According to HSE06 hybrid DFT, B2AsN [P-4m2, no. 115] ((001) in-plane biaxial strain of +1%) has a volume of 9.6 Å³ per atom.